Simulation summary

## Ga<sub>4</sub>SnSb<sub>2</sub>Te (space group I-42m), temperature: 900, carriers: electrons, doping: 19
DFT (r2SCAN) results
polar phonon's effective energy: 22 meV
longitudinal modulus, as AMSET was given it: 89 GPa

## SrBiSe2F (space group P21/m), temperature: 900, bands: hse06, carriers: electrons, doping: 19
phonons at Γ and the response to a field (r²SCAN+rVV10) results
polar phonon's effective energy: 22 meV

## Cu<sub>2</sub>ZnGeTe<sub>2</sub>S<sub>2</sub> (space group C2), temperature: 300, carriers: electrons, doping: 19
DFT (r2SCAN) results
polar phonon's effective energy: 28 meV
longitudinal modulus, as AMSET was given it: 107 GPa

## Cu2BeSnTe4 (space group I-4), temperature: 600, carriers: holes, doping: 19
DFT (r2SCAN) results
polar phonon's effective energy: 23 meV
longitudinal modulus, as AMSET was given it: 90 GPa

## Bi<sub>2</sub>OSe<sub>2</sub> (space group P4/nmm), temperature: 900, bands: hse06, carriers: holes, doping: 19
phonons at Γ and the response to a field (r²SCAN+rVV10) results
polar phonon's effective energy: 21 meV

## sulvanite Cu3NbS4 (space group P-43m), temperature: 300, carriers: holes, doping: 19
DFT (r2SCAN) results
polar phonon's effective energy: 51 meV
longitudinal modulus, as AMSET was given it: 80 GPa

## Ba<sub>3</sub>In<sub>4</sub>O<sub>9</sub> (space group R32)
phonons at Γ and the response to a field (r²SCAN+rVV10) results
polar phonon's effective energy: 38 meV

## tetragonal Li₂PbSiS₄ (space group #121)
phonons at Γ and the response to a field (r²SCAN) results
polar phonon's effective energy: 20 meV

## KNaO (space group P4/nmm), temperature: 300, carriers: electrons, doping: 19
DFT (r2SCAN) results
polar phonon's effective energy: 39 meV
longitudinal modulus, as AMSET was given it: 68 GPa

## BaZnS<sub>2</sub> (space group Pnma)
phonons at Γ and the response to a field (r²SCAN+rVV10) results
polar phonon's effective energy: 25 meV

## SbS<sub>2</sub> (space group C2/m)
phonons at Γ and the response to a field (r²SCAN+rVV10) results
polar phonon's effective energy: 27 meV

## BaP<sub>2</sub> (space group P2<sub>1</sub>/c)
phonons at Γ and the response to a field (r²SCAN+rVV10) results
polar phonon's effective energy: 17 meV

## PbAl<sub>2</sub>Te<sub>4</sub> (space group P4/nbm)
phonons at Γ and the response to a field (r²SCAN+rVV10) results
polar phonon's effective energy: 11 meV

## stannite Cu<sub>2</sub>CdSiTe<sub>4</sub> (space group I-42m), temperature: 600, carriers: electrons, doping: 19
DFT (r2SCAN) results
polar phonon's effective energy: 19 meV
longitudinal modulus, as AMSET was given it: 85 GPa

## SrSn<sub>3</sub>Te<sub>4</sub> (space group R-3m), temperature: 600, bands: hse06, carriers: holes, doping: 19
phonons at Γ and the response to a field (r²SCAN+rVV10) results
polar phonon's effective energy: 16 meV

## Sr<sub>2</sub>SiS<sub>4</sub> (space group P2<sub>1</sub>), temperature: 600, bands: hse06, carriers: holes, doping: 19
phonons at Γ and the response to a field (r²SCAN+rVV10) results
polar phonon's effective energy: 23 meV

## Tl<sub>2</sub>Cu<sub>2</sub>SnS<sub>4</sub> (space group Ibam)
phonons at Γ and the response to a field (r²SCAN) results
polar phonon's effective energy: 11 meV